First-principles data

PBE+D3(BJ) gives TiReS3Se (space group P3m1) (-3% biaxial strain in the (0001) plane) (remark: doubtful) a DOS within ~0.4 eV of E<sub>F</sub> of 0.622 states/eV per atom and a spin polarisation near the Fermi level of 4.72 %. r2SCAN gives AlBP<sub>2</sub> (space group P-6m2) (at a pressure of 3 GPa) a DOS within ~0.4 eV of E<sub>F</sub> of 0.272 states/eV per atom. PBEsol gives Ag<sub>9</sub>InSn<sub>2</sub> (space group P-6m2) (biaxially strained by +2.4% in the (11-20) plane, cell otherwise fixed) a DOS within ~0.4 eV of E<sub>F</sub> of 0.324 states/eV per atom. r2SCAN predicts that Ti<sub>3</sub>WGe<sub>3</sub>Si<sub>5</sub> (space group P2) has a DOS within ~0.4 eV of E<sub>F</sub> of 0.303 states/eV per atom. LDA (VWN) predicts that Ru<sub>5</sub>Si<sub>3</sub> (space group Pbam) has a DOS within ~0.4 eV of E<sub>F</sub> of 0.710 states/eV per atom. LDA (VWN) predicts that ordered WGe<sub>0.5</sub>Si<sub>1.5</sub> (space group C2/m) has a DOS within ~0.4 eV of E<sub>F</sub> of 0.166 states/eV per atom. r2SCAN gives LiAg<sub>3</sub>Ir<sub>2</sub>O<sub>6</sub> (space group C2/m) (ε_[010] = -2%, uniaxial) a DOS within ~0.4 eV of E<sub>F</sub> of 0.386 states/eV per atom, a spin polarisation near the Fermi level of -67.37 % and a largest atomic spin magnetic moment of 0.622 Bohr magnetons. LDA gives SbB7N8 (space group P-6m2) a DOS within ~0.4 eV of E<sub>F</sub> of 0.111 states/eV per atom. PBEsol gives Ru<sub>3</sub>WO<sub>8</sub> (space group R-3) (under biaxial strain of +2.4% in the (0001) plane) a DOS within ~0.4 eV of E<sub>F</sub> of 0.657 states/eV per atom and a mean in-plane stress (negative in compression) of 10.10 GPa. revTPSS predicts that ordered Si<sub>0.5</sub>Sn<sub>0.5</sub> (space group R3m) has a DOS within ~0.4 eV of E<sub>F</sub> of 0.153 states/eV per atom. PBEsol predicts that Ta<sub>7</sub>Co<sub>6</sub> (space group R-3m) (sheared by +2.25% between the [0001] and [11-20] axes) has a DOS within ~0.4 eV of E<sub>F</sub> of 1.022 states/eV per atom, an energy relative to the unstrained structure of 1.919 meV per atom and a τ of 1.972 GPa. PBE gives C14 ZrAl2 (space group P63/mmc) (at 4.5 GPa) a DOS within ~0.4 eV of E<sub>F</sub> of 0.366 states/eV per atom. PBE gives HfZr<sub>2</sub>NbO<sub>8</sub> (space group P-4m2) (remark: doubtful) a DOS within ~0.4 eV of E<sub>F</sub> of 0.253 states/eV per atom. GFN1-xTB (tight binding) predicts that SnZrNb<sub>2</sub>S<sub>8</sub> (space group P3m1) (under biaxial strain of -1.6% in the (0001) plane) (remark: doubtful: it relaxed to a cell whose proportions differ from the given one's by over 8%) has a DOS within ~0.4 eV of E<sub>F</sub> of 0.679 states/eV per atom, an energy relative to the unstrained structure of 2.732 meV per atom and a mean in-plane stress (negative in compression) of -1.869 GPa. r2SCAN gives InAgSe (space group Pmmm) (at a pressure of 15 GPa) a DOS within ~0.4 eV of E<sub>F</sub> of 0.344 states/eV per atom. PBE gives Ta<sub>3</sub>Mo<sub>2</sub>CrN<sub>6</sub> (space group C2/m) (under biaxial strain of -1.5% in the (001) plane) a DOS within ~0.4 eV of E<sub>F</sub> of 0.374 states/eV per atom, an energy relative to the unstrained structure of 10.06 meV per atom and a mean in-plane stress (negative in compression) of -10.41 GPa. PBEsol predicts that TiZn (space group R-3m) has a DOS within ~0.4 eV of E<sub>F</sub> of 0.924 states/eV per atom. PBEsol gives MgAs<sub>2</sub>O<sub>5</sub> (space group Cmcm) (remark: doubtful) a DOS within ~0.4 eV of E<sub>F</sub> of 0.180 states/eV per atom. PBE gives CdCo2O3 (space group C2/m) a DOS within ~0.4 eV of E<sub>F</sub> of 0.627 states/eV per atom and a largest atomic spin magnetic moment of 2.358 Bohr magnetons. PBEsol predicts that HfTi<sub>2</sub>TaO<sub>8</sub> (space group Pm) has a DOS within ~0.4 eV of E<sub>F</sub> of 0.422 states/eV per atom, a spin polarisation near the Fermi level of 38.18 % and a largest atomic spin magnetic moment of 0.278 Bohr magnetons. LDA predicts that ordered Cd<sub>0.5</sub>Zn<sub>0.5</sub>O (space group P4mm) (using the CdSnO<sub>2</sub> cell parameters) (remark: doubtful) has a DOS within ~0.4 eV of E<sub>F</sub> of 0.128 states/eV per atom. revTPSS gives TiW<sub>2</sub>MoS<sub>8</sub> (space group P3m1) (ε_[11-20] = +1.5%, uniaxial) a DOS within ~0.4 eV of E<sub>F</sub> of 0.132 states/eV per atom. PBEsol gives WCoSi (space group Amm2) (ε_[010] = +1.6%, uniaxial) a DOS within ~0.4 eV of E<sub>F</sub> of 0.612 states/eV per atom. optB88-vdW gives WNb<sub>3</sub>S<sub>7</sub>Se (space group P3m1) (remark: doubtful) a DOS within ~0.4 eV of E<sub>F</sub> of 0.540 states/eV per atom.